CrP2N5 (Imm2) was studied in r²SCAN+rVV10, where its ρ equals 3.70 g cm⁻³, its energy relative to competing phases equals 343 meV/atom and its atomisation energy per atom equals 4.56 eV atom⁻¹.